Computed values

Compound & Space group & Case & Method & Remark & Result \\
\hline
F adsorbed on clean Pd(111), coverage 7.6 nm⁻² & - & reaction 1/2 F2(g) → F(surface), 0.79 nm² slab cell & rev-vdW-DF2//r²SCAN+rVV10 & r2SCAN+rVV10 missed its lab check; a rebuilt layer, which a real surface needn't reach; its electronic state is in doubt; r2SCAN+rVV10's magnetism here may be an artefact & average reaction energy from zero to this coverage -2.06 eV; avg. reaction energy, initial coverage 5.1 nm⁻², final coverage as stated -1.96 eV \\
Zr segregant at the coincidence interface between Ir(111) and β-Si3N4(0001) & - & interfacial solute density of one atom per 1.60 nm², 25:3 surface cells in coincidence at 30°, Si3N4 side strained by 3.2% and 3.2% & RPBE & the same calculation in r2SCAN missed its lab check; an idealized interface, with no sites tried inside the Si3N4; the fracture surfaces are metastable; includes a transfer of charge that parted faces wouldn't have & Rice-Wang change in work of separation per solute atom, solute on the Si3N4 fracture surface (negative if embrittling) 2.17 eV \\
loss of one O atom from adsorbed CO2 to the Ir(211) surface, leaving CO* and O*, at an oxygen precoverage of 5.5 atoms per nm² & - & slab cell with a surface area of 1.09 nm² & rev-vdW-DF2 & - & transition-state C–O bond length for the bond being broken 1.68 Å; magnitude of the TS imaginary frequency with the slab atoms held fixed 343 cm⁻¹; net atomic Bader charges summed over the adsorbate in the transition state -0.71 e; zero-point energy contribution to the forward activation barrier -0.05 eV \\
clean monoclinic ZrO2(-111) & - & ordered monolayer of the carboxylic acid C7H5F9O2 (R-COOH → RCOO* + H*, R = 1H,1H,2H,2H-perfluorohexyl, H* on a surface anion), surface density 2.25 molecules per nm², 1 in each cell & BEEF-vdW on rev-vdW-DF2 geometries & not checked against measurements & monolayer formation energy per molecule from the uncoated substrate and the vapor (negative values favorable) -2.33 eV \\
amorphous HfO2 with 6.7 OH per nm² & - & surface O atom (bonded to Hf, and to Hf of the adsorbate; level with the adsorbate-free surface's top heavy atom) beside the adsorbed product of the step O-Hf(NMe2)3* + H2O → O-Hf(NMe2)2(OH)* + HNMe2 (earlier: Hf(NMe2)4 binds at O-H and loses NMe2 as HNMe2), coverage 0.84 per nm² & r²SCAN ΔSCF on r²SCAN+rVV10 geometries & its lab check passed, but had no case like this; one small patch, and a learned potential made the glass; the product may have lower forms & O 1s BE (vs. E_vac of the adsorbate-free surface, one-point calibration to experiment) 534.45 eV; O 1s binding energy shift relative to the substrate peak 0.10 eV; initial-state contribution to the O 1s core-level shift relative to the substrate peak -0.11 eV; core-hole screening contribution to the O 1s BE shift relative to the substrate signal 0.21 eV \\
SiO2/Si(001) interface & - & Si dangling bond (backed by three Si, a centre of the Pb family) near the interface, 0.9 Å into the Si from interface 1, total charge 0, reaction: Si-F + H2O → Si-OH + HF & RPBE + transition-state theory with a kT/h prefactor & one path at one site in one model; the products have a lower arrangement; not checked against measurements & log10 of the ZPE-corrected reverse rate constant in s⁻¹ at 125 °C 4.1; log10 of the ZPE-corrected reverse rate constant in s⁻¹ at 400 °C 7.9 \\
uncovered (0001) face of ruthenium & - & C atom (bonded to 2 H, O and C; one of 3 alike) of intact adsorbed (3-aminopropyl)triethoxysilane, coverage = 0.63/nm2 & PBEsol ΔSCF on r²SCAN+rVV10 geometries & not checked against measurements & core-level C 1s binding-energy shift (relative to C bonded to 2 H, O and C in gaseous APTES, after adding the adsorbate-free surface's work function) -0.22 eV \\
amorphous In-Ga-Zn oxide (In:Ga:Zn = 5:1:3) & - & Zn atom (bonded to 4 O at 1.90 to 2.09 Å), defect-free, quenched sample 6 & HSE06 on r²SCAN geometries & such values missed their lab check; a learned potential made the glass & zinc-67 quadrupolar coupling C_Q 27.9 MHz \\
4H-SiC & - & Sc incorporated on the Si sublattice next to interstitial F, polytype 4H, total charge Q = +1, local symmetry Cs & r2SCAN & - & F-C bond distance at the defect site 1.462 Å; total spin magnetic moment 1 Bohr magnetons \\
a 5-atom Au cluster on bare CoSi2(111), ending in a Si-Co-Si trilayer & - & lowest form found, unreacted with the surface & RPBE & the same calculation in r2SCAN+rVV10 missed its lab check; a larger cell may hold a lower, longer shape & energy gain per atom on clustering of isolated adatoms (positive if clustering is favorable) -0.28 eV; dissociation energy for loss of one atom as an isolated adatom -0.29 eV; excess energy per atom relative to the bulk metal -0.18 eV; Eb = (E_slab + n E_atom − E_cluster/slab)/n 2.63 eV; splitting energy into 3-atom + 2-atom adsorbed clusters 0.02 eV \\
the gas-phase abstraction Ru(C2H5)Cp(CO)2 + F → Ru(C2H4)Cp(CO)2 + HF & - & - & ωB97M-V//ωB97X-D3(BJ) & this method missed its lab check on transition metals' reaction enthalpies & enthalpy change from reactants to products at 298 K -177.7 kJ/mol; reaction Gibbs free energy (T = 100 °C, p = 1 bar) -188.1 kJ/mol; reaction Gibbs free energy (T = 200 °C, p = 1 bar) -191.2 kJ/mol; reaction Gibbs free energy (T = 300 °C, p = 1 bar) -194.4 kJ/mol; reaction Gibbs free energy (T = 400 °C, p = 1 bar) -197.7 kJ/mol \\
amorphous Ga-Zn-O with Ga:Zn = 1:5 & - & H atom (of a hydroxyl; nearest O at 0.975 and 2.20 Å; its O has Zn at 1.94 Å (which has 4 O), Zn at 2.02 Å (4 O), Zn at 2.12 Å (4 O)) at an O vacancy holding two H (charge +2; as one H on metal and a hydroxyl; the missing O was bonded to 1 Ga and 3 Zn; nearest metals Ga at 1.7 Å, Zn at 2.1 Å, Zn at 2.1 Å, Zn at 2.3 Å and Zn at 3.4 Å) & LAK on r²SCAN geometries & such values missed their lab check, which had only other elements; a learned potential made the glass & ²H quadrupole coupling constant C_Q 0.268 MHz; EFG tensor asymmetry 0.04 \\
Ir35Ti65 in the amorphous state & - & prepared by the melt-quenching technique & LDA on PBEsol geometries & a learned potential made the glass & total DOS per atom at the Fermi energy 1.1 states/(eV atom) \\
Ta2N & P-31m & B migration by the interstitial mechanism, at rest B takes a site of N and pushes that atom out, in the fastest direction, within the (001) plane & r²SCAN + harmonic transition-state theory & not checked against measurements; the lowest interstitial has a host atom off its site, which may take a high barrier to reach; in the undisturbed crystal it would dissolve less, bind to vacancies more strongly and perhaps move faster; reaching this path from the most stable site may cost more & log₁₀ D (D in m²/s) at 100 °C -47.1; log₁₀ D (D in m²/s) at 400 °C -29.1; log₁₀ D (D in m²/s) at 800 °C -20.8; Arrhenius activation energy Ea of diffusion at 400 °C 2.98 eV; log₁₀[D₀/(m² s⁻¹)] at 400 °C -6.8 \\
Ru(CO)5* → Ru(CO)4* + CO* on Al/RuAl(100) (Al-terminated substrate, 14.9 added Al/nm²) & - & slab cell with a surface area of 1.61 nm² & harmonic transition-state theory on rev-vdW-DF2 & this method missed its lab check on clean surfaces' barriers; the surface itself rearranges; the layer is metastable; may be too fast, as any rise to the separated fragments isn't counted; further bonds break past the saddle & reactive sticking coefficient at 300 °C (log10) 0.0 \\
amorphous indium gallium zinc oxide with an atomic ratio of In:Ga:Zn = 2:1:3 & - & O atom (neighbours Zn at 1.93 Å (which has 4 O), Zn at 1.95 Å (4 O), Zn at 2.00 Å (4 O), In at 2.22 Å (5 O)), no defects, quench #5, broadening = 1 eV, energy calibrated to expt. ZnO peak & r²SCAN with half a core hole & such values missed their lab check; a learned potential made the glass & O K-edge absorption onset at a cross section of 0.25 Mb 531.65 eV; centre of gravity of the oxygen K-edge X-ray absorption spectrum over 528–548 eV 538.88 eV; energy of the 1st of 3 peaks in the oxygen K-edge X-ray absorption spectrum 534.7 eV; O K-edge XAS peak position (peak 2 of 3) 538.1 eV; oxygen K-edge NEXAFS peak position (3rd peak out of 3) 541.6 eV \\